DFT (PBEsol) predicts that Bi4O7 (P-1) (remark: doubtful) has an average high-frequency dielectric constant of 7.168 and a directionally averaged long-wavelength refractive index of 2.677.
r²SCAN+D3(BJ)-ATM gives BiYF6 (Fm-3m, No. 225) an average high-frequency dielectric constant of 2.133, a directionally averaged long-wavelength refractive index of 1.460 and a birefringence n∥ − n⊥ relative to the optic axis of 0.000.